First-principles data

Q: What does RPBE on rescaled r²SCAN geometries give for a free-standing (100) nanofilm (thickness 0.23 nm) of zirconium nitride (ZrN) (#225) (1 monolayer, 300 K, transport along [011]) (remark: not checked against measurements; a slightly lower magnetic state may exist)?
A: The ballistic conductance per unit width for a Fermi level shift of -0.2 eV is 3.32 G₀/nm, the ballistic conductance per unit width for a Fermi level shift of -0.1 eV is 3.98 G₀/nm, the ballistic conductance per unit width for a Fermi level shift of +0.1 eV is 4.96 G₀/nm and the ballistic conductance per unit width for a Fermi level shift of +0.2 eV is 5.41 G₀/nm.

Task: estimate the PBEsol + non-self-consistent spin-orbit coupling on rescaled r²SCAN geometries result for a free-standing (0001) nanofilm (thickness 1.75 nm) of molybdenum phosphide (MoP) (#187) (conduction along [1-100] at 300 K, ordered array of 5.5 nitrogen adatoms per nm² on the upper face of 11 atomic layers ending in molybdenum on both sides) (remark: not checked against measurements).
Answer: ballistic conductance divided by width (Gb/W) 10.6 G₀/nm, ballistic Landauer conductance per cross-sectional area G/A 0.474 ×10¹⁵ S/m², ballistic conductance per unit area relative to bulk 0.765, (σ/τ)/(σ/τ)_bulk at equal constant τ 0.406 and ballistic conductance ratio G/G_clean (same crystallographic direction) 0.763

Q: What does RPBE on rescaled r²SCAN geometries give for a free-standing 0.43 nm thick (0001) film of Ru (P63/mmc) (2 atomic layers, 300 K, current along [1-100]) (remark: not checked against measurements)?
A: The ballistic conductance divided by width (Gb/W) is 8.72 G₀/nm, the ballistic Landauer conductance per cross-sectional area G/A is 1.57 ×10¹⁵ S/m², the ballistic conductance per unit area relative to bulk is 1.13 and the (σ/τ)/(σ/τ)_bulk at equal constant τ is 0.798.

Task: estimate the r²SCAN on rescaled PBEsol geometries result for a free-standing (0001) nanofilm (thickness 0.99 nm) of cobalt (Co) (#194) (thickness 5 ML, temperature 300 K, current direction [11-20]) (remark: not checked against measurements; a lower magnetic state may have been missed).
Answer: ballistic conductance per unit width for a Fermi level shift of -0.2 eV 13.7 G₀/nm, ballistic conductance per unit width for a Fermi level shift of -0.1 eV 15.0 G₀/nm, ballistic conductance per unit width for a Fermi level shift of +0.1 eV 15.2 G₀/nm and ballistic conductance per unit width for a Fermi level shift of +0.2 eV 14.8 G₀/nm

Q: What does RPBE on rescaled PBEsol geometries give for a free-standing 1.8 nm thick (110) film of CoAl (Pm-3m) (9 atomic layers, 300 K, current along [001]) (remark: not checked against measurements)?
A: The ballistic conductance per unit width for a Fermi level shift of -0.2 eV is 14.5 G₀/nm, the ballistic conductance per unit width for a Fermi level shift of -0.1 eV is 13.7 G₀/nm, the ballistic conductance per unit width for a Fermi level shift of +0.1 eV is 13.9 G₀/nm and the ballistic conductance per unit width for a Fermi level shift of +0.2 eV is 15.1 G₀/nm.

Task: estimate the r2SCAN result for a free-standing (100) nanofilm (thickness 0.19 nm) of rhodium (Rh) (#225) (1 monolayer, 300 K, transport along [011]) (remark: not checked against measurements; magnetic here, unlike the bulk, perhaps spuriously).
Answer: ballistic conductance divided by width (Gb/W) 6.46 G₀/nm, ballistic Landauer conductance per cross-sectional area G/A 2.63 ×10¹⁵ S/m², ballistic conductance per unit area relative to bulk 1.14, (σ/τ)/(σ/τ)_bulk at equal constant τ 1.22 and relative contribution of the majority spin channel to the total ballistic conductance 29 %

Q: What does RPBE on rescaled r²SCAN geometries give for a free-standing (100) nanofilm (thickness 0.19 nm) of iridium (Ir) (#225) (1 monolayer, 300 K, transport along [011]) (remark: not checked against measurements; the relaxation wasn't fully converged; functionals differ widely on its moments)?
A: The ballistic conductance per unit width for a Fermi level shift of -0.2 eV is 8.30 G₀/nm, the ballistic conductance per unit width for a Fermi level shift of -0.1 eV is 7.41 G₀/nm, the ballistic conductance per unit width for a Fermi level shift of +0.1 eV is 7.42 G₀/nm and the ballistic conductance per unit width for a Fermi level shift of +0.2 eV is 7.96 G₀/nm.

Task: estimate the RPBE on rescaled r²SCAN geometries result for a free-standing (111) nanofilm (thickness 0.48 nm) of tantalum (Ta) (#229) (thickness 5 ML, temperature 300 K, current direction [1-21]) (remark: not checked against measurements; functionals differ widely on its moments).
Answer: ballistic conductance per unit width for a Fermi level shift of -0.2 eV 4.67 G₀/nm, ballistic conductance per unit width for a Fermi level shift of -0.1 eV 4.13 G₀/nm, ballistic conductance per unit width for a Fermi level shift of +0.1 eV 5.01 G₀/nm and ballistic conductance per unit width for a Fermi level shift of +0.2 eV 4.86 G₀/nm